[DFT-PBEsol] Ba2SrMgSi2 (Pmc21, orthorhombic): formation energy per atom = -0.4 eV atom⁻¹